crystal, symmetry, case, functional, remark, result
"surface of dried amorphous SiO2, with exposed Si atoms under strain and 1.4 free OH per square nanometre", -, "C atom (bonded to 3 H and C; 2.2 Å above the adsorbate-free surface's top heavy atom) of intact adsorbed iPrOH, coverage = 0.69/nm2", r2SCAN ΔSCF on r2SCAN+rVV10 geometries, "not checked against measurements; one small patch, and a learned potential made the glass; the surface is metastable, as it has a lower form; at best metastable, as a reacted form is lower", core-level C 1s binding-energy shift (relative to C bonded to 3 H and C in gaseous iPrOH) 1.24 eV; initial-state part of the C 1s shift (relative to C bonded to 3 H and C in gaseous iPrOH) 1.84 eV; final-state (screening) part of the C 1s shift (relative to C bonded to 3 H and C in gaseous iPrOH) -0.60 eV
"p(2×2)-O/Ir(111) (0.25 ML, fcc hollow)", -, "C atom (in C2H5O; bonded to 3 H and C) of reacted Si(OEt)4 (split into C6H15O3Si (on Ir and O) and C2H5O (on Ir)), coverage = 0.98/nm2", r2SCAN ΔSCF on r2SCAN+rVV10 geometries, not checked against measurements; other products may be lower, "core-level C 1s binding-energy shift (relative to C bonded to 3 H and C in gaseous Si(OEt)4, after adding the adsorbate-free surface's work function) -1.16 eV; initial-state part of the C 1s shift (relative to C bonded to 3 H and C in gaseous Si(OEt)4, after adding the adsorbate-free surface's work function) 0.90 eV; final-state (screening) part of the C 1s shift (relative to C bonded to 3 H and C in gaseous Si(OEt)4, after adding the adsorbate-free surface's work function) -2.06 eV"
bare RuAl(110) surface, -, "C atom (bonded to 3 H and N; one of 3 alike) of intact adsorbed NMe3, coverage = 1.00/nm2", r2SCAN ΔSCF on r2SCAN+rVV10 geometries, not checked against measurements, "core-level C 1s binding-energy shift (relative to C bonded to 3 H and N in gaseous NMe3, after adding the adsorbate-free surface's work function) -0.78 eV; initial-state part of the C 1s shift (relative to C bonded to 3 H and N in gaseous NMe3, after adding the adsorbate-free surface's work function) 1.41 eV; final-state (screening) part of the C 1s shift (relative to C bonded to 3 H and N in gaseous NMe3, after adding the adsorbate-free surface's work function) -2.19 eV"
Ru(0001) fully covered with fcc-site H, -, "C atom (in C4H10AlO; bonded to 3 H and C; one of 2 alike) of reacted AlMe2(OiPr) (split into C4H10AlO (on Ru) and CH4 (with H from the slab, with no bond to the surface)), coverage = 0.99/nm2", RPBE ΔSCF on r2SCAN+rVV10 geometries, not checked against measurements; other products may be lower; the hole is probably overscreened in this small cell, "core-level C 1s binding-energy shift (relative to C bonded to 3 H and C in gaseous AlMe2(OiPr), after adding the adsorbate-free surface's work function) -0.68 eV"
α-Al2O3, R-3c, "C on Al's site next to C on Al's site, charge +2, atom: C with 3 O at 1.27 to 1.32 Å, part of the defect", r2SCAN ΔSCF, "such values missed their lab check; less sure, as charge may have moved towards the hole", core-level C 1s binding-energy shift (relative to C on Al's site at charge +1) 0.10 eV; final-state (screening) part of the C 1s shift (relative to C on Al's site at charge +1) 0.16 eV
Si(100)-(2×1) slab with one OH at the same end of every dimer in a row and one H at the opposite end, -, "C atom (in CH3; bonded to 3 H, and to Si of the surface) of reacted AlMe3 (split into C2H7AlO (with OH from the slab, on O) and CH3 (on Si)), coverage = 0.85/nm2", r2SCAN ΔSCF on r2SCAN+rVV10 geometries, not checked against measurements; other products may be lower, core-level C 1s binding-energy shift (relative to C bonded to 3 H and Al in gaseous AlMe3) -1.10 eV; initial-state part of the C 1s shift (relative to C bonded to 3 H and Al in gaseous AlMe3) 0.84 eV; final-state (screening) part of the C 1s shift (relative to C bonded to 3 H and Al in gaseous AlMe3) -1.94 eV
"hydroxylated monoclinic HfO2(-111) surface (2.3 terminal OH/nm², 2.3 bridging OH/nm²)", -, "C atom (bonded to 2 H, C and Ru) of intact adsorbed (2,4-dimethylpentadienyl)(ethylcyclopentadienyl)ruthenium, coverage = 0.76/nm2", HSE06 ΔSCF on r2SCAN+rVV10 geometries, not checked against measurements, "core-level C 1s binding-energy shift (relative to C bonded to 2 H, C and Ru in gaseous Ru(EtCp)(dmpd)) -0.11 eV"
"Mo(110)-(2×1)-O (θ = 1/2, 3-fold hollow sites)", -, "C atom (in C2H5O; bonded to 3 H and C) of reacted Si(OEt)4 (split into C6H15O3Si (on Mo and O) and C2H5O (on Mo)), coverage = 0.89/nm2", RPBE ΔSCF on r2SCAN+rVV10 geometries, not checked against measurements; other products may be lower, "core-level C 1s binding-energy shift (relative to C bonded to 3 H and C in gaseous Si(OEt)4, after adding the adsorbate-free surface's work function) -0.48 eV"
bare MgO(100) surface, -, "C atom (bonded to 3 H and N; one of 8 alike) of intact adsorbed Ti(NMe2)4, coverage = 0.71/nm2", r2SCAN ΔSCF on r2SCAN+rVV10 geometries, not checked against measurements, core-level C 1s binding-energy shift (relative to C bonded to 3 H and N in gaseous Ti(NMe2)4) -0.65 eV; initial-state part of the C 1s shift (relative to C bonded to 3 H and N in gaseous Ti(NMe2)4) 0.20 eV; final-state (screening) part of the C 1s shift (relative to C bonded to 3 H and N in gaseous Ti(NMe2)4) -0.85 eV
clean Rh(111) surface, -, "C atom (in CH3; bonded to 3 H, and to 2 Rh of the surface) of reacted AlMe2Cl (split into CH3AlCl (on Rh) and CH3 (on Rh)), coverage = 1.01/nm2", PBEsol ΔSCF on r2SCAN+rVV10 geometries, not checked against measurements; other products may be lower, "core-level C 1s binding-energy shift (relative to C bonded to 3 H and Al in gaseous AlMe2Cl, after adding the adsorbate-free surface's work function) -0.81 eV"